Calculations on holes in In2Se2S (C2/m) with r²SCAN + spin-orbit coupling yield a S at carrier concentration 1e+18 cm⁻³ and T = 600 K of 723 μV/K, a S at carrier concentration 1e+19 cm⁻³ and T = 600 K of 525 μV/K, a S at carrier concentration 1e+20 cm⁻³ and T = 600 K of 327 μV/K and a S at carrier concentration 1e+21 cm⁻³ and T = 600 K of 133 μV/K.